Calculated properties

r²SCAN run on double perovskite Ba2MgUO6, neutral Mg antisite on the U site (Mg_{U}), pure-element reservoirs, 40-atom supercell (remark: doubtful: it includes the strain energy of another functional's geometry) finished: defect formation enthalpy ΔHf = 13.15 eV
r²SCAN run on orthorhombic In2Al3P2As3 [Imm2], neutral Al antisite on the P site (Al_{P}) (next to 4 Al), pure-element reservoirs, 30-atom supercell finished: defect formation enthalpy ΔHf = 4.10 eV
LDA run on tetragonal CdHg2ZnTe4 [P-4m2], neutral Te self-interstitial (Te_{i}), pure-element reservoirs, 32-atom supercell finished: defect formation enthalpy ΔHf = 1.75 eV
PBEsol run on orthorhombic TaIrSi [Pnma], neutral vacancy on the Ta sublattice (V_{Ta}), pure-element reservoirs, 24-atom supercell finished: defect formation enthalpy ΔHf = 3.12 eV